With ωB97X-D3(BJ), we obtain for the transition state of the gas-phase protolysis TiF4 + HCOOH → Ti(HCOO)F3 + HF (singlet path) a H-F distance (forming bond) of 0.96 Å and a H-F Mayer bond order (forming bond) of 0.85.

With ωB97X-D3(BJ), we obtain for the transition state for the gas-phase silylation reaction HfF4 + SiH2Cl2 → Hf(SiHCl2)F3 + HF (via the spin-singlet route) a H-F distance (forming bond) of 1.05 Å and a H-F Mayer bond order (forming bond) of 0.62.